DFT results

[GW (G0W0@PBE)] α-Br₃CsPb, +0.75% isotropic strain within the (001) plane: theoretical smallest direct gap = 2.239 eV